DFT results

Q: What does WC give for AlMn<sub>2</sub>Cr (P4/mmm) (remark: doubtful)?
A: The density of states N(E) averaged over approximately E<sub>F</sub> ± 0.4 eV is 1.223 states/eV per atom, the degree of spin polarisation around E<sub>F</sub> is -29.36 % and the highest spin moment of any atom is 2.749 Bohr magnetons.

Q: What does PBEsol give for Ge<sub>C</sub> in Si<sub>5</sub>C (Cmc2<sub>1</sub>) (1 out of 6)?
A: The density of states N(E) averaged over approximately E<sub>F</sub> ± 0.4 eV is 0.079 states/eV per atom.

Task: estimate the HSE06 result for Li<sub>Cu</sub> (site 3 of 8) in Cu<sub>19</sub>Pd (P4/mmm) (5.26% Li substitution).
Answer: density of states N(E) averaged over approximately E<sub>F</sub> ± 0.4 eV 0.234 states/eV per atom

Q: What does HSE06 give for W substituting for Cr in La2CrAl3 (P63/mmc) (1 in 6)?
A: The density of states N(E) averaged over approximately E<sub>F</sub> ± 0.4 eV is 0.476 states/eV per atom, the degree of spin polarisation around E<sub>F</sub> is -0.96 %, the net spin magnetization integrated over the cell is 16.42 Bohr magnetons and the highest spin moment of any atom is 3.939 Bohr magnetons.